DFT results

Calculations on a S substitutional on I in SrHOI in P63mc (1 in 8) with r²SCAN yield a ΔE_sub of 2.34 eV.

With r²SCAN, we obtain for a Ru substitutional on Al in B20 PtAl (1 in 16) a ΔE_sub of 3.68 eV.